First-principles data

VTaO5 (P21/m), [100], [010] shear strain component = +3.6% / optB88-vdW (remark: doubtful: the cells may differ in a second way, such as a distortion that only some of them made, so their differences needn't come from the stated change) / calculated E_g^dir: 2.177 eV